Computed values

1. tungsten trisulfide (Cmcm, #63): DFT-r2SCAN volume 37.7 A^3/atom
2. MoReC2Te2 (P2/m): SevenNet-l3i5 (machine-learned potential) (remark: doubtful: it relaxed to a cell whose proportions differ from the given one's by over 8%; without LO-TO splitting) maximum zone-center phonon frequency (no LO-TO splitting) 857 cm⁻¹